{"compound": "CoAlGe", "space_group": "P4/nmm, No. 129", "system": "+2% biaxial strain in the (110) plane", "method": "DFT-r2SCAN", "unit-cell parameter a [Å]": 3.939, "unit-cell edge length c [Å]": 5.590, "crystallographic density D_x [g/cc]": 6.075, "mean nearest-neighbour distance [Å]": 2.470, "minimum distance from Al to its nearest neighbors [Å]": 2.491, "maximum first-shell bond length around aluminum [Å]": 2.999}
{"compound": "Ti2CuSn", "space_group": "P4/mmm, No. 123", "method": "DFT-r2SCAN", "unit-cell parameter a [Å]": 3.972, "unit-cell edge length c [Å]": 4.165, "crystallographic density D_x [g/cc]": 7.026, "mean nearest-neighbour distance [Å]": 2.808}
{"compound": "LiYCl4", "space_group": "C2/m, No. 12", "system": "+2% uniaxial strain along [010]", "method": "HSE06+D3", "unit-cell parameter a [Å]": 13.61, "unit cell dimension b [Å]": 3.990, "unit-cell edge length c [Å]": 6.558, "crystallographic density D_x [g/cc]": 2.528, "mean nearest-neighbour distance [Å]": 2.608, "minimum distance from Li to its nearest neighbors [Å]": 2.627}
{"compound": "CdHgZn3S3Te2", "space_group": "Cm, No. 8", "method": "DFT-HSE06", "unit-cell parameter a [Å]": 13.76, "unit cell dimension b [Å]": 4.163, "unit-cell edge length c [Å]": 10.20, "crystallographic density D_x [g/cc]": 5.622, "mean nearest-neighbour distance [Å]": 2.458, "lattice angle β of the conventional cell [deg]": 119.5}
{"compound": "Bi2OSe2", "space_group": "C2/m", "method": "r2SCAN+D3(BJ)", "unit-cell parameter a [Å]": 11.41, "unit cell dimension b [Å]": 4.194, "unit-cell edge length c [Å]": 10.85, "crystallographic density D_x [g/cc]": 7.769, "mean nearest-neighbour distance [Å]": 2.476, "lattice angle β of the conventional cell [deg]": 102.9}
{"compound": "SrCu2SiSSe3", "space_group": "P1, No. 1", "method": "DFT-r2SCAN", "unit-cell parameter a [Å]": 6.055, "unit cell dimension b [Å]": 6.156, "unit-cell edge length c [Å]": 6.341, "crystallographic density D_x [g/cc]": 4.672, "mean nearest-neighbour distance [Å]": 2.361, "minimum distance from Si to its nearest neighbors [Å]": 2.150}
{"compound": "HfZrSnN", "space_group": "P-6m2, No. 187", "method": "DFT-r2SCAN", "unit-cell parameter a [Å]": 3.280, "unit-cell edge length c [Å]": 14.58, "crystallographic density D_x [g/cc]": 9.839, "mean nearest-neighbour distance [Å]": 2.456}
{"compound": "Ti4Co3Cu", "space_group": "Pmmm", "method": "DFT-r2SCAN", "remark": "doubtful", "unit-cell parameter a [Å]": 3.010, "unit cell dimension b [Å]": 4.265, "unit-cell edge length c [Å]": 8.491, "crystallographic density D_x [g/cc]": 6.578, "mean nearest-neighbour distance [Å]": 2.592, "minimum distance from Cu to its nearest neighbors [Å]": 2.610}
{"compound": "CaBi", "space_group": "P63/mmc", "method": "DFT-PBEsol", "unit-cell parameter a [Å]": 4.868, "unit-cell edge length c [Å]": 6.571, "crystallographic density D_x [g/cc]": 6.133, "mean nearest-neighbour distance [Å]": 3.256, "average distance between Ca and its 6 nearest neighbours [Å]": 3.256}
{"compound": "InAl3N3P", "space_group": "Pm, No. 6", "system": "-1.5% biaxial strain in the (001) plane", "method": "DFT-r2SCAN", "unit-cell parameter a [Å]": 5.497, "unit cell dimension b [Å]": 3.315, "unit-cell edge length c [Å]": 5.902, "crystallographic density D_x [g/cc]": 4.150, "mean nearest-neighbour distance [Å]": 1.958, "minimum distance from P to its nearest neighbors [Å]": 2.244}
{"compound": "Mg2Zn3Se5", "space_group": "R3m, No. 160", "method": "DFT-r2SCAN", "unit-cell parameter a [Å]": 4.076, "unit-cell edge length c [Å]": 50.27, "crystallographic density D_x [g/cc]": 4.405, "mean nearest-neighbour distance [Å]": 2.481}
{"compound": "Ba2Cd2Au4ZnAg", "space_group": "C222, No. 21", "method": "DFT-r2SCAN", "unit-cell parameter a [Å]": 6.336, "unit cell dimension b [Å]": 12.38, "unit-cell edge length c [Å]": 6.295, "crystallographic density D_x [g/cc]": 9.822, "mean nearest-neighbour distance [Å]": 2.877}